Simulation summary

Crystal & System & Method & Remark & E_reversed − E_initial (dopants fixed in place) [meV per formula unit] & Spontaneous polarization Ps (half the switched charge along c) [μC/cm²] \\
\hline
polar orthorhombic (Pca21) Hf0.5Zr0.5O2 with Ca on 3.12% of the cation sites and compensating vacancies on 1.56% of the O sites & biaxially strained (+2%) (001) film, single Zr16Hf15CaO63 SQS, coherent polarization reversal through the tetragonal structure & DFT-PBEsol & not checked against measurements; the tetragonal structure is no minimum here, so the path may pass by others & 11.9 & 42.9 \\